compound; system; method; remark; impurity–vacancy binding energy with a neighboring V_Ti (positive values mean attraction) [eV]; difference in vacancy-mediated diffusion activation energy from Ti self-diffusion, taken as barrier difference less vacancy binding energy [eV]
Ir atom occupying an Ti site in amorphous Ti42C17N41; site average; RPBE on r²SCAN geometries; "not checked against measurements; a learned potential made the glass; some hops differ from the host atom's; sites were chosen for an easy hop of the host's atom"; -0.09; -0.22
Ru atom occupying an Ti site in amorphous TiB2; site average; RPBE on r²SCAN geometries; "not checked against measurements; a learned potential made the glass; some hops differ from the host atom's; sites were chosen for an easy hop of the host's atom"; -0.01; -0.06